Calculated properties

compound & symmetry & case & theory & result & experiment \\
\hline
KNiCoF6 & Pmmm & - & r2SCAN+U & formation energy -2.42 eV/atom & - \\
KNiZrF7 & Cmcm & - & r2SCAN+U & formation energy -3.35 eV/atom & - \\
Hf3Os3BeSi2 & P-62m & compare: mixture & RPBE & volume in RPBE 15.35 Å³ per atom; formation energy in RPBE -0.768 eV per atom & - \\
Bi2S3 & P2_1/m & - & r2SCAN & theoretical least direct gap 1.44 eV & Bi2S3 (Pnma): smallest direct gap 1.7 eV (electrodeposited film) \\